DFT results

Within r²SCAN, KNi10Ge5 [#123] is found to have a calculated E_g of 0.00 eV.
Ba3SbBO3 [#194] was studied in HSEsol, where its calculated E_g equals 2.24 eV.
Cs3Tb2Te2BrCl4 [#59] was studied in r2SCAN+rVV10 (remark: or more), where its effective hole mass m_h* along the direction of largest mass equals 50 m_e.
Within r²SCAN, Ti3TaSi4 [#6] is found to have an atomic volume of 14.8 Å^3/atom.
Within r2SCAN+rVV10, CaMg2Te3 [#58] is found to have an atomic volume of 32.8 Å^3/atom.
Within revTPSS, Ti2AuN [#63] is found to have a density of 9.71 g cm⁻³ and a DOS at E_F of 0.38 per eV per atom.
Within r²SCAN, Ba2Pt3O8 [#166] is found to have an E_form of -1.42 eV/atom.
Within r²SCAN, SrO [#194] is found to have a bulk modulus B of 75 GPa. When SrO (NaCl type, Fm-3m) is measured, the bulk modulus is 91 GPa (mean cation polyhedral modulus, equals crystal's by symmetry).
Within GGA-PBEsol, Sc4Hf2C5 [#12] is found to have an E_form of -0.65 eV/atom.
Within r2SCAN+rVV10, a (21-31) slab of Al3IrTe6 [#163] is found to have a valence band maximum below the vacuum level of 5.56 eV.
BaY2O4 [#59] was studied in r2SCAN+rVV10, where its density equals 4.99 g cm⁻³, its decomposition energy ΔE_d (compound minus competing phases) equals 95 meV/atom and its crystal binding energy relative to isolated atoms equals 6.74 eV/atom.
Within GGA-PBEsol, Ra2TeO5 [Pnma] is found to have an E_form of -2.09 eV/atom.